monoclinic BaCaTi₂O₆ (Pm), P = 8 GPa by PBEsol → mean electron effective mass 0.56 m_e
rhombohedral Cd₂HfGeO₆ (R3) by PBE+rVV10L → mean electron effective mass 0.28 m_e
hexagonal SiO₂ (P6₂22), P = 4 GPa by MS2 → mean electron effective mass 0.52 m_e; vs experiment: SiO2 (amorphous): electron mass 0.5 m_e (film, tunnelling effective mass, thermally grown thin oxide, Fowler-Nordheim tunnelling)
monoclinic Ga₄SeS₃ (Pm) by PBE (remark: doubtful: it relaxed to a cell whose proportions differ from the given one's by over 8%) → mean electron effective mass 0.41 m_e
WMoS₄, 2D sheet, uniaxial strain εxx = +1.5%, x ∥ shortest lattice vector by GFN1-xTB (tight binding) → mean electron effective mass 0.48 m_e
monoclinic GeTi₂O₆ (C2) by AM05 (remark: doubtful) → mean electron effective mass 1.82 m_e
tetragonal ZrSi₄GeN₈ (I-4) by PBE → mean electron effective mass 0.46 m_e
monoclinic Ge₂Bi₂Te₅ (Cm) by GLLB-SC → mean electron effective mass 0.20 m_e
trigonal Al₃P₂As (P3m1), under biaxial strain of +1.6% in the (0001) plane by PBE → mean electron effective mass 0.34 m_e
monoclinic Pb₆S₃SeTe₂ (C2/m) by LDA (remark: doubtful: the gap is so narrow that the bands may be inverted) → mean electron effective mass 0.10 m_e
PbFCl-type LaOI (P4/nmm) by r2SCAN (remark: doubtful) → mean electron effective mass 1.13 m_e
trigonal CsRbZrF₆ (P-3m1), under uniaxial strain of +1.5% in the [1-100] direction, other dimensions fixed by PBEsol → mean electron effective mass 2.88 m_e
tetragonal CsKHCl (P4mm), under uniaxial strain of +2.4% in the [001] direction, other dimensions fixed by LDA → mean electron effective mass 0.82 m_e
TiGeO4 (F-43m) by PBEsol → mean electron effective mass 4.15 m_e
tetragonal K₂HF (P4/mmm), under biaxial strain of +2% in the (110) plane by r2SCAN → mean electron effective mass 0.75 m_e
K2NiF4-type Sr₂SnO₄ (I4/mmm), under biaxial strain of +1% in the (001) plane by GLLB-SC → mean electron effective mass 0.43 m_e
rhombohedral Mg₂AsBr (R3m) by r²SCAN+D3(BJ) → mean electron effective mass 0.19 m_e
monoclinic HfZrO₄ (P2₁/m) by PBEsol (remark: doubtful) → mean electron effective mass 1.58 m_e
orthorhombic Na₃VAs₂Cl₂ (Fmm2) by PBE (remark: doubtful) → mean electron effective mass 3.49 m_e
tetragonal Pb₃HfTi₂O₉ (P4/mmm) by PBEsol → mean electron effective mass 0.70 m_e
trigonal O (P3₂21) by rev-vdW-DF2 (remark: doubtful) → mean electron effective mass 2.84 m_e
orthorhombic SrPbHfTiO₆ (Pmm2), under uniaxial strain of -3.6% in the [100] direction, other dimensions fixed by PBE → mean electron effective mass 0.82 m_e
rhombohedral NaInPI (R3m) by r2SCAN → mean electron effective mass 0.38 m_e
triclinic Hf₂ZrSnO₈ (P1), under uniaxial strain of +1.6% in the [001] direction by vdW-DF-C09 (remark: doubtful) → mean electron effective mass 1.45 m_e